{"compound": "Na2BaMgP2O8", "space_group": "P-3, No. 147", "system": "(0001) face", "method": "DFT (r2SCAN)", "remark": "may be polar", "γ_surf [J/m2]": 2.19}
{"compound": "MoP3O9 (molybdenum tris(metaphosphate))", "space_group": "Cc, No. 9", "method": "r²SCAN+U", "shear modulus μ [GPa]": 36, "Young's modulus E [GPa]": 88}
{"compound": "Sc5S7", "space_group": "P-1, No. 2", "method": "DFT (r2SCAN)", "shear modulus μ [GPa]": 48, "Young's modulus E [GPa]": 118}
{"compound": "BeSc2Si", "space_group": "P2_1/m, No. 11", "method": "DFT (r2SCAN)", "ρ_calc [g/cm^3]": 2.99, "energy above the lowest-energy combination of other phases [meV/atom]": 74, "E_coh per atom [eV per atom]": 4.66, "density of states at the Fermi level [per eV per atom]": 0.62}
{"compound": "Cu3NiLa2", "space_group": "Imm2, No. 44", "method": "DFT (r2SCAN)", "volume [Å3/atom]": 20.2}
{"compound": "BeCaAs2", "space_group": "Fmm2, No. 42", "method": "DFT (r2SCAN)", "formation enthalpy [eV per atom]": -0.79}
{"compound": "LaCuO3", "space_group": "R-3c", "method": "r²SCAN+U", "theoretical band gap [eV]": 0.69}
{"compound": "BaSrAuN", "space_group": "R3m", "system": "(10-17) surface", "method": "DFT (r2SCAN)", "γ_surf [J/m2]": 0.48}
{"compound": "ZnCdTeS", "space_group": "R3m, No. 160", "method": "derived from AFQMC on cohesion (with the RPA's size correction)", "cohesive energy gain due to electron correlation [eV per atom]": 1.12}
{"compound": "In7Sc", "space_group": "Fm-3m, No. 225", "method": "DFT (r2SCAN)", "net magnetic moment μ [μB/atom]": 0.00}
{"compound": "Pt2NiTa", "space_group": "Pmmn, No. 59", "method": "r²SCAN+DMFT at 600 K with a fixed double counting, paramagnetic", "paramagnetic DMFT band gap [eV]": 0.0, "DMFT quasiparticle mass enhancement m*/mb": 1.18, "Sommerfeld coefficient γ per formula unit from DMFT [mJ/(mol K²)]": 4.5, "largest instantaneous local magnetic moment along one axis from DMFT [μB]": 0.98, "maximum persistent local moment μ_loc (one Cartesian component, paramagnetic DMFT) [μB]": 0.08}
{"compound": "GaVNbC", "space_group": "P-3m1, No. 164", "method": "DFT (r2SCAN)", "ρ_calc [g/cm^3]": 7.10, "energy above the lowest-energy combination of other phases [meV/atom]": 35, "E_coh per atom [eV per atom]": 5.95, "density of states at the Fermi level [per eV per atom]": 0.57}
{"compound": "Mg2CaP2", "space_group": "P-3m1, No. 164", "method": "r²SCAN+rVV10", "shear modulus μ [GPa]": 47, "Young's modulus E [GPa]": 112}
{"compound": "BiLiCs2F6", "space_group": "Fm-3m, No. 225", "method": "DFT (r2SCAN)", "ρ_calc [g/cm^3]": 5.61, "energy above the lowest-energy combination of other phases [meV/atom]": 32, "E_coh per atom [eV per atom]": 3.91}
{"compound": "Pt8Mn", "space_group": "I4/mmm, No. 139", "method": "DFT (r2SCAN)", "largest local moment [μB]": 4.06, "volume magnetization μ0M [T]": 0.48, "abs(P(EF)) [%]": 12, "min(E_non-FM) − EFM [meV per magnetic atom]": 14}
{"compound": "Al10MgO16", "space_group": "R3m, No. 160", "method": "DFT (r2SCAN)", "net magnetic moment μ [μB/atom]": 0.00}